{"formula": "As4 Be1 Ge2 Zn1", "sg": "I-4, No. 82", "xc": "r²SCAN", "volume per atom [Å³ per atom]": 21.1}
{"formula": "Au1 Ir1 Sr4", "sg": "P4/mmm, No. 123", "xc": "PBEsol", "E_f [eV atom⁻¹]": -0.31}
{"formula": "As2 Ga2 In3 P1 Sb2", "sg": "C2, No. 5", "xc": "r²SCAN", "mass density [g/cm^3]": 5.377, "mean nearest-neighbor separation [Å]": 2.571, "unit cell dimension a [Å]": 6.068, "b [Å]": 30.47, "lattice parameter c [Å]": 6.068, "cell angle beta (conventional cell) [degrees]": 90.00}
{"formula": "(100)-oriented Au1 O1 Y1 surface", "sg": "P4/nmm, No. 129", "case": "5.7-Å-thick slab", "xc": "r²SCAN", "CBM depth below vacuum [eV]": 2.86}
{"formula": "SrAuBiSe3", "sg": "P21/m", "case": "(110) surface, 10.8 Å film", "xc": "PBEsol", "CBM depth below vacuum [eV]": 4.26}
{"formula": "Cu2 Fe1 Pt1", "sg": "P4mm, No. 99", "case": "point defect V_Cu⁰ (next to 8 Cu and 4 Pt), 32-atom simulation cell, with respect to the elemental phases", "xc": "r²SCAN", "energy of formation [eV]": 1.18}
{"formula": "(001)-oriented Pb2 S1 Te1 surface", "sg": "C2/m, No. 12", "case": "14.3-Å-thick slab", "xc": "r²SCAN", "CBM depth below vacuum [eV]": 3.45}
{"formula": "Ag1 Al1 Se2", "sg": "P-4m2, No. 115", "case": "point defect Cd_Ag, 1 out of 8", "xc": "LDA", "remark": "doubtful: it includes the strain energy of another functional's geometry", "ΔE_sub [eV]": 0.52}